DFT results

We ran MS-B86bl on the (0001) surface plane of TaAlSi [P3212, #153] (t_film = 11.2 Å) and found that its work function is 3.86 eV.